Simulation summary

With PBEsol with a tuned U, we obtain for a hole in MgO a self-trapping energy of 0.254 eV, a hopping barrier of 0.370 eV and an optical depth of 1.84 eV.

Calculations on a hole in corundum Al2O3 at strains of 0% and −1% with PBEsol+U yield a self-trapping energy of 0.523 eV, a hopping barrier of 0.486 eV and an optical depth of 2.49 eV.